Calculated properties

| compound | symmetry | case | theory | remark | result | observed |
|---|---|---|---|---|---|---|
| SrScGaSiO6 | P21/c | - | r²SCAN | - | density 4.33 g/cm³; energy above competing phases -10 meV/atom; cohesive energy 6.17 eV/atom | - |
| Mn3Co12Ir17B | P3m1 | (0001) facet, slab: large | r²SCAN | - | adsorption energy of H2O by r2SCAN -0.66 eV | - |
| Hf4Ru7As6 | Im-3m | (111) surface | r²SCAN | on the Hf4Ru6As3 side of (111), next to Hf and Ru | energy of CH4's fragments side by side in r2SCAN -0.20 eV | - |
| PdSc2Te2 | P-3m1 | - | r2SCAN+rVV10 | - | density 5.46 g/cm³; energy above competing phases 438 meV/atom; cohesive energy 4.43 eV/atom; states at Fermi level 0.39 per eV per atom | - |
| MgHf3N4 | P63/mmc | - | r²SCAN | - | volume 11.4 Å³/atom | - |
| La3GaN | Pm-3m | - | r2SCAN+rVV10 | - | formation energy -0.98 eV/atom | - |
| SnH6C2P2O6 | P63 | - | HSE06 | - | computed band gap 6.52 eV | - |
| ZnBeSe2 | I-42d | - | r²SCAN | - | shear modulus 41 GPa; Young's modulus 104 GPa | - |
| Sc6Ta3C6S2Br | P63/mmc | - | r²SCAN | - | bulk modulus 166 GPa | - |
| Sr2SiO4 | Pnma | - | HSE06 | - | computed least direct gap 5.28 eV | - |
| ZrNi4Ge2 | P42/mnm | (221) facet, spin-restricted | LDA | - | surface energy 2.10 J/m2 | - |
| Hf6C2N5 | P-3m1 | (0001) facet | r²SCAN | - | surface energy 0.33 J/m2 | - |
| LiMgMnIn12Ga2As16 | Fmm2 | - | r2SCAN+rVV10 | the magnetic order is undecided | largest atomic moment 4.04 μB; magnetisation 0.06 T; size of the spin polarisation at Fermi level 50 % | - |
| Fe3CoRh4 | Im-3m | H interstitial | r²SCAN | - | binding energy of one added H atom -0.62 eV; volume that one added H atom takes up 3.0 Å³; change of the cell's net moment with one H atom added -0.61 μB; net moment lost on adding one H atom 0.61 μB | - |
| Tb4Zr2N5 | C2/m | (131) surface | r²SCAN | - | surface energy 1.24 J/m2 | - |
| Ni5SnSi | P4/mmm | - | r²SCAN | - | bulk modulus 188 GPa | - |
| LiCuIn2S4 | I-4 | - | r2SCAN+rVV10 | - | magnetic moment 0.00 μB/atom | - |
| TiNbAl5Si | P4/mmm | - | r²SCAN | - | bulk modulus 130 GPa | - |
| LaAs2 | P21/c | - | PBEsol | - | density 6.61 g/cm³; energy above competing phases -42 meV/atom; states at Fermi level 0.04 per eV per atom | LaAs2 (high-temperature LaAs2 type (above 750 C), C2/c): density 6.389 g/cm³ (B2/b setting, gamma = 135.16 deg, X-ray diffraction) |
| Ba2O | P-3m1 | - | r²SCAN | - | volume 32.8 Å³/atom | - |
| RbAl7O2N6 | Pnma | - | r2SCAN+rVV10 | - | volume 11.4 Å³/atom | - |
| CoNi12Ga3 | Im-3m | - | r²SCAN | - | density 9.20 g/cm³; energy above competing phases 10 meV/atom; cohesive energy 4.52 eV/atom; states at Fermi level 0.68 per eV per atom | - |
| Na2GeO3 | C2/m | - | r²SCAN | - | magnetic moment 0.00 μB/atom | - |
| HoCuO2 | R-3m | - | r²SCAN | - | volume 15.0 Å³/atom | - |
| Ni5Zn3Ga2 | C2/m | - | r²SCAN | - | bulk modulus 174 GPa | - |
| Mn2In2Ti4N5 | P-3m1 | - | r²SCAN | - | formation energy -1.27 eV/atom | - |
| NOF | P212121 | - | the study of doping limits (r2SCAN+rVV10, against HSE06's band edges) | - | n-type doping limit below the conduction-band bottom 1.62 eV; p-type doping limit above the valence-band top 1.30 eV | - |
| Ni7ZnP2 | I4/mmm | - | r²SCAN | - | shear modulus 83 GPa; Young's modulus 218 GPa | - |
| ScMo3N6 | P63/mcm | (0001) facet | r²SCAN | - | surface energy 2.21 J/m2 | - |
| Ti2CBi2 | R-3m | - | vdW-DF-cx | - | volume 19.6 Å³/atom | - |
| topaz (Al2SiO4F2) | - | (010) facet | r²SCAN | - | surface energy 1.10 J/m2 | - |
| CuSc7O12 | R3 | neutral O vacancy | r²SCAN | - | change of the net moment by a vacancy -2 μB | - |